{"compound": "pre-reactive complex for the protonolysis reaction Nb(CH3)3Cl2 + HCl → Nb(CH3)2Cl3 + CH4 in the gas phase", "system": "S = 0", "method": "PBE0-D3(BJ)//ωB97X-D3(BJ)", "remark": "not checked against measurements", "H_rel (298 K, separated reactants as zero) [kJ mol⁻¹]": -13.1}
{"compound": "pre-reactive complex for gas-phase ligand exchange between GaF3 and SiH3N(CH3)2 to give Ga(N(CH3)2)F2 and SiH3F", "system": "S = 0", "method": "ωB97M-V//ωB97X-D3(BJ)", "remark": "not checked against measurements", "H_rel (298 K, separated reactants as zero) [kJ mol⁻¹]": -159.1}
{"compound": "an intermediate of the gas-phase ligand exchange Cu(acac)2 + AlH3 → CuH(acac) + AlH2(acac)", "system": "doublet, with both the old and the new bonds; acac: acetylacetonate", "method": "PW6B95-D3(BJ)//ωB97X-D3(BJ)", "remark": "not checked against measurements", "H_rel (298 K, separated reactants as zero) [kJ mol⁻¹]": -128.1}
{"compound": "entrance-channel complex of the gas-phase ScCl3 + Al(CH3)3 → Sc(CH3)Cl2 + Al(CH3)2Cl exchange reaction", "system": "S = 0", "method": "PW6B95-D3(BJ)//ωB97X-D3(BJ)", "remark": "not checked against measurements", "H_rel (298 K, separated reactants as zero) [kJ mol⁻¹]": -78.1}
{"compound": "product complex of the gas-phase abstraction Rh(acac)(cod) + OH → Rh(cyclo[CH2CH2CHCHCH2CHCHCH])(acac) + H2O", "system": "doublet; acac: acetylacetonate, cod: 1,5-cyclooctadiene", "method": "PW6B95-D3(BJ)//ωB97X-D3(BJ)", "remark": "not checked against measurements", "H_rel (298 K, separated reactants as zero) [kJ mol⁻¹]": -141.5}
{"compound": "reactant complex of the gas-phase oxidative addition MoCp(CO)(NO) + HI → MoHCpI(CO)(NO)", "system": "S = 0", "method": "PBE0-D3(BJ)//ωB97X-D3(BJ) (ωB97X-V for some structures)", "remark": "not checked against measurements", "H_rel (298 K, separated reactants as zero) [kJ mol⁻¹]": -103.2}
{"compound": "reactant complex of the gas-phase reaction Al(CH3CH(CH3)O)(CH3)2 + SiF(OH)(OSiH3)2 → Al(OSiF(OSiH3)2)(CH3CH(CH3)O)(CH3) + CH4", "system": "singlet; second reactant: a molecular model of a silanol beside a fluoride; surface modeled: silica", "method": "PW6B95-D3(BJ)//ωB97X-D3(BJ)", "remark": "not checked against measurements", "H_rel (298 K, separated reactants as zero) [kJ mol⁻¹]": -98.0}
{"compound": "product complex of the gas-phase ligand exchange SiHCl3 + Al(N(CH3)2)3 → SiHCl2N(CH3)2 + Al(N(CH3)2)2Cl", "system": "S = 0", "method": "ωB97M-V//ωB97X-D3(BJ)", "remark": "not checked against measurements", "H_rel (298 K, separated reactants as zero) [kJ mol⁻¹]": -170.5}
{"compound": "product complex of the vapor-phase ligand redistribution B(CH3)3 + AlH3 → BH(CH3)2 + AlH2(CH3)", "system": "S = 0", "method": "ωB97M-V//ωB97X-D3(BJ)", "remark": "not checked against measurements", "H_rel (298 K, separated reactants as zero) [kJ mol⁻¹]": -107.1}
{"compound": "product complex of the vapor-phase ligand redistribution TaF5 + AlH3 → TaHF4 + AlH2F", "system": "S = 0", "method": "PW6B95-D3(BJ)//ωB97X-D3(BJ)", "remark": "not checked against measurements", "H_rel (298 K, separated reactants as zero) [kJ mol⁻¹]": -141.4}
{"compound": "reactant complex of the gas-phase abstraction CuCl + SiCl3 → Cu + SiCl4", "system": "2S+1 = 2", "method": "ωB97M-V//ωB97X-D3(BJ)", "remark": "not checked against measurements", "H_rel (298 K, separated reactants as zero) [kJ mol⁻¹]": -119.0}
{"compound": "reactant complex of the gas-phase protolysis MoO2Cl2 + CH3CH(CH3)OH → MoO2(CH3CH(CH3)O)Cl + HCl", "system": "S = 0", "method": "PW6B95-D3(BJ)//ωB97X-D3(BJ)", "remark": "not checked against measurements", "H_rel (298 K, separated reactants as zero) [kJ mol⁻¹]": -46.0}
{"compound": "reactant complex of the gas-phase ligand exchange Al(CH3CH(CH3)O)(CH3)2 + AlCl3 → Al(CH3)2Cl + Al(CH3CH(CH3)O)Cl2", "system": "S = 0", "method": "PBE0-D3(BJ)//ωB97X-D3(BJ)", "remark": "not checked against measurements", "H_rel (298 K, separated reactants as zero) [kJ mol⁻¹]": -124.1}
{"compound": "the reactant complex of the gas-phase ligand exchange MoOCl3 + SiH2I2 → MoOCl2I + SiH2ClI", "system": "doublet", "method": "ωB97M-V//ωB97X-D3(BJ)", "remark": "not checked against measurements", "H_rel (298 K, separated reactants as zero) [kJ mol⁻¹]": -34.4}
{"compound": "the reactant complex of the gas-phase reaction HF + Si(OH)3(Si(OH)3) → SiH(OH)3 + SiF(OH)3", "system": "singlet; second reactant: a molecular model of an oxygen vacancy, which is an Si-Si bond; surface modeled: silica", "method": "PW6B95-D3(BJ)//ωB97X-D3(BJ)", "remark": "not checked against measurements", "H_rel (298 K, separated reactants as zero) [kJ mol⁻¹]": -44.8}
{"compound": "post-reaction complex of the abstraction RuF5 + SiH3 → RuF4 + SiH3F in the gas phase", "system": "quintet", "method": "ωB97M-V//ωB97X-D3(BJ)", "remark": "not checked against measurements", "H_rel (298 K, separated reactants as zero) [kJ mol⁻¹]": -442.0}
{"compound": "product-side complex in the gas-phase protolytic ligand exchange MoF6 + N2H4 → Mo(NH2NH)F5 + HF", "system": "S = 0", "method": "PBE0-D3(BJ)//ωB97X-D3(BJ)", "remark": "not checked against measurements", "H_rel (298 K, separated reactants as zero) [kJ mol⁻¹]": -78.7}
{"compound": "reactant complex of the gas-phase protolysis Ti(N(CH3)2)4 + HCOOH → Ti(N(CH3)2)3(HCOO) + HN(CH3)2", "system": "S = 0", "method": "r2SCAN-D4//ωB97X-D3(BJ)", "remark": "not checked against measurements", "H_rel (298 K, separated reactants as zero) [kJ mol⁻¹]": -53.5}
{"compound": "reactant complex of the gas-phase protolysis MoCp(CO)2(NO) + HCOOH → Mo(HCOO)(CO)2(NO) + CpH", "system": "S = 0", "method": "r2SCAN-D4//ωB97X-D3(BJ)", "remark": "not checked against measurements", "H_rel (298 K, separated reactants as zero) [kJ mol⁻¹]": -26.0}
{"compound": "pre-reactive complex for the protonolysis reaction Zn(C2H5)2 + N2H4 → Zn(NH2NH)(C2H5) + C2H6 in the gas phase", "system": "S = 0", "method": "PBE0-D3(BJ)//ωB97X-D3(BJ)", "remark": "not checked against measurements", "H_rel (298 K, separated reactants as zero) [kJ mol⁻¹]": -41.3}
{"compound": "pre-reactive complex for the oxidative addition reaction W(CO)5 + HCl → WHCl(CO)5 in the gas phase", "system": "S = 0", "method": "PW6B95-D3(BJ)//ωB97X-D3(BJ)", "remark": "not checked against measurements", "H_rel (298 K, separated reactants as zero) [kJ mol⁻¹]": -59.9}
{"compound": "an intermediate of the gas-phase silylation Rh(acac)(cod) + SiH4 → Rh(SiH3)(cod) + Hacac", "system": "singlet, whose only reacting bonds are the old Rh-O and the new Rh-Si; Hacac: acetylacetone (enol), acac: acetylacetonate, cod: 1,5-cyclooctadiene", "method": "PBE0-D3(BJ)//ωB97X-D3(BJ)", "remark": "not checked against measurements", "H_rel (298 K, separated reactants as zero) [kJ mol⁻¹]": 17.8}
{"compound": "reactant complex of the gas-phase abstraction Ir(EtCp)(chd) + H → Ir(cyclo[CH2CHCHCHCHCH])(EtCp) + H2", "system": "doublet; chd: 1,3-cyclohexadiene", "method": "ωB97M-V//ωB97X-D3(BJ)", "remark": "not checked against measurements", "H_rel (298 K, separated reactants as zero) [kJ mol⁻¹]": -110.1}
{"compound": "pre-reaction complex of the gas-phase addition MoO2I2 + CH3OH → Mo(OHCH2O)(OH)I2", "system": "S = 0", "method": "PW6B95-D3(BJ)//ωB97X-D3(BJ)", "remark": "not checked against measurements", "H_rel (298 K, separated reactants as zero) [kJ mol⁻¹]": -29.6}